Simulation summary

Formula & Symmetry & Case & Theory & Computed E$_g$ (direct) [eV] \\
\hline
ScGe2NbO6 & Amm2 & - & PBE & 2.947 \\
monoclinic AlB$_5$N$_6$ & No. 8 & +2.4% (001) biaxial strain & HSE06@PBE & 7.075 \\
monoclinic AlTaO$_4$ (aluminum tantalate) & No. 12 & -3% (001) biaxial strain & HSE06@PBE & 6.375 \\
LuTaO4 & P-4m2 & - & HSE06 & 4.249 \\